Computed values

Formula  System  Method  Remark  Cation ⟨q$_{Bader}$⟩ in cation layer 7 [e]  Cation ⟨q$_{Bader}$⟩ in cation layer 8 [e]
V/o-Hf$_{0.5}$Zr$_{0.5}$O$_2$/V stack in short circuit ((001)-oriented Pca2_1 film, (111)-oriented metal)  8 cation planes thick, ordered alloy, bcc V strained to fit the film, abrupt single-domain model, polarization counted from cubic fluorite, planes counted from the interface that the polarization points away from  r²SCAN+rVV10  not checked against measurements; an electrode reconstructed  2.65  2.11
wurtzite Al$_{0.86}$Sc$_{0.14}$N(0001) capacitor with W-terminated WN(0001) electrodes under short-circuit boundary conditions  8 cation planes thick, ordered alloy with zigzag chains of the rarer cation, NiAs-type WN strained to fit the film, abrupt single-domain model, planes counted from the interface that the polarization points away from  r²SCAN+rVV10  not checked against measurements  2.32  2.17
Mo/o-ZrO$_2$/Mo stack in short circuit ((001)-oriented Pca2_1 film, (110)-oriented metal)  8 cation planes thick, bcc Mo strained to fit the film, abrupt single-domain model, polarization counted from cubic fluorite, with 1/2 O added for each outermost cation at its top interface, polarized toward the top interface, planes counted from the interface that the polarization points away from  r²SCAN+rVV10  not checked against measurements  2.68  2.46
a shorted capacitor of wurtzite AlN (0001) between Ti-ended TiN(111) electrodes  8 cation planes thick, rock-salt TiN strained to fit the film, abrupt single-domain model, with 1/3 N removed for each outermost cation at its top interface, polarized toward the top interface, planes counted from the interface that the polarization points away from  r²SCAN+rVV10  not checked against measurements  2.18  0.86
wurtzite-phase Al$_{0.86}$Sc$_{0.14}$N(0001) layer between two nickel (111) contacts held at the same potential  8 cation planes thick, ordered alloy with zigzag chains of the rarer cation, fcc Ni strained to fit the film, abrupt single-domain model, planes counted from the interface that the polarization points away from  r²SCAN+rVV10  not checked against measurements  2.32  2.23
polar o-phase (Pca21) HfO$_2$ (001) layer between two grounded Si-terminated WSi$_2$ (001) contacts  8 cation planes thick, tetragonal WSi2 strained to fit the film, abrupt single-domain model, polarization counted from cubic fluorite, polarized from bottom to top, with one O moved from the film's outermost layer into the electrode at the bottom interface, one per 52 Å², neutral cell, planes counted from the interface that the polarization points away from  r²SCAN+rVV10  not checked against measurements  2.65  2.40
polar o-phase (Pca21) ZrO$_2$ (001) layer between two grounded Si-terminated WSi$_2$ (001) contacts  8 cation planes thick, tetragonal WSi2 strained to fit the film, abrupt single-domain model, polarization counted from cubic fluorite, polarized from bottom to top, with one O moved from the film's outermost layer into the electrode at the top interface, one per 53 Å², neutral cell, planes counted from the interface that the polarization points away from  r²SCAN+rVV10  not checked against measurements  2.67  2.26